Simulation summary

According to DFT-r2SCAN, GaPdY (space group P-6m2) has an electrons per atom (filled shells, Y 4d) of 1.9, a band centre from the Fermi level (filled shells, Y 4d) of -2.43 eV, an electrons per atom (filled shells, Pd 4d) of 9.3, a band centre from the Fermi level (filled shells, Pd 4d) of -3.29 eV, an electrons per atom (filled shells, Ga 4s) of 1.2 and a band centre from the Fermi level (filled shells, Ga 4s) of -6.49 eV.
According to DFT-r2SCAN, ErNaO2 (space group R-3m) has a mean Bader basin volume (Na) of 8.4 Å³, a mean Bader basin volume (Er) of 12.7 Å³ and a mean Bader basin volume (O) of 16.2 Å³.